Crystal  Space group  Functional  Remark  Calculated band gap [eV]
Pd₃MgB  Cc, #9  r²SCAN  -  0.0
Sn₂Ti₃O₁₀  Cmm2, #35  HSE  -  3.4
Cu₂Pd₅Te  I4/mmm, #139  r²SCAN  -  0.0
Li2Ba2ThS5  C2/m  HSE  -  2.7
TmPr₂Tl₃Te₆  C2/m, #12  HSE  4f levels left out  0.9
C₂H₃N  P2₁/c, #14  HSE  -  8.2
Fe6Ge2C  P4/mmm  HSE  -  0.0
RuCs₂F₆  I4/mmm, #139  HSE  -  2.6
CdCu₂Rb₂Cl₆  C2/m, #12  HSE  -  2.7
Co₂TaMg  Fm3̄m, #225  r²SCAN  -  0.0
TaScSi₂O₈  I4̄m2, #119  HSE  -  5.3
Na2GaRhO4  P2/m  r²SCAN  -  1.9
Ga₂Pd₇Hf  I4/mmm, #139  r²SCAN  -  0.0
SrZrAs₂O₈  C2/m, #12  HSE  -  5.4
Pd₄Ca₂Si₃  Cmce, #64  HSE  -  0.0
Sn₂CaBr₆  C2/m, #12  HSE  -  3.2